Calculated properties

compound, symmetry, case, functional, remark, result
Ca2Ag3Ga3, "Pm, no. 6", "+3% (010) biaxial strain, out-of-plane dimension fixed", GGA-PBEsol, -, mean density of states in a window of roughly ±0.2 eV centred on E_F 0.493 states/eV per atom
ScZrCo2In, Cmmm, -, PET-OMat-S (machine-learned potential), -, Voigt–Reuss–Hill shear modulus 43.70 GPa; VRH-averaged elastic modulus E 116.0 GPa
Au2S, "Pn-3m, no. 224", external pressure of 6 GPa, GGA-PBEsol, without LO-TO splitting, maximum zone-center phonon frequency (no LO-TO splitting) 450 cm^-1
Pd2Ni2GeSi3, "Pm, no. 6", ε_biax = +0.75% in the (010) plane, TPSS, -, mean density of states in a window of roughly ±0.2 eV centred on E_F 0.277 states/eV per atom
AgCuSnSe3, "Cm, no. 8", [100] axis strained uniaxially by +0.75%, GGA-PBEsol, -, length of lattice vector a 13.71 Å; lattice constant b 4.139 Å; c 5.815 Å; calculated density 5.867 g/cm3; mean nearest-neighbor separation 2.451 Å; minimum first-shell distance around Cu 2.375 Å
Pt3TeSe5, "P3m1, no. 156", ε_biax = +4.5% in the (0001) plane, PBE+D3(BJ), -, strain along the (0001) plane normal -5.478 %
BaPI, "Cc, no. 9", ε_biax = +1.2% in the (100) plane, GGA-PBEsol, -, length of lattice vector a 9.967 Å; lattice constant b 4.992 Å; c 9.526 Å; calculated density 4.647 g/cm3; mean nearest-neighbor separation 2.850 Å; minimum first-shell distance around Ba 3.316 Å
GaAl2Bi3, "Imm2, no. 44", -, GGA-PBE, doubtful: it includes the strain energy of another functional's geometry, E_f 0.0 eV/atom
Y2TiSiO7, "Cm, no. 8", -, MACE-MPA-0 (machine-learned potential), -, bulk modulus B_0 113 GPa
AgLiNb2O6, "R3, no. 146", cell parameters taken from NaLiNb2O6, GGA-PBE, -, mean nearest-neighbor separation 1.964 Å; average of the 6 shortest interatomic distances from the Ag site 2.523 Å
marcasite-type NiSb2, -, ε_biax = +0.8% in the (010) plane, GGA-PBEsol, -, calculated bandgap 0.0 eV
TaWCo6, "P-6m2, no. 187", ε_biax = -2% in the (10-10) plane, GGA-PBE, -, volume per atom 11 Å³/atom
MgCdZn2S4, "Amm2, no. 38", -, SevenNet-l3i5 (machine-learned potential), -, volume per atom 23 Å³/atom
Sc2Ge2Te5, "P-3m1, no. 164", -, rVV10, -, CBM effective mass 0.52 m₀
GaAlO3, "R32, no. 155", ε_biax = -2% in the (0001) plane, GGA-PBEsol, -, length of lattice vector a 4.798 Å; c 13.41 Å; calculated density 5.392 g/cm3; mean nearest-neighbor separation 1.878 Å; minimum first-shell distance around Al 1.855 Å; longest Al–neighbour distance in the first coordination sphere 1.967 Å
SnSi3C2Ge2, Cm, -0.5% biaxial strain in the (010) plane, GGA-PBE, -, calculated bandgap 0.0 eV